[hybrid DFT (HSE06)] CO2 (Pa-3) (remark: doubtful: it includes the strain energy of another functional's geometry): total energy with respect to the Cmce structure = -7.50 meV/atom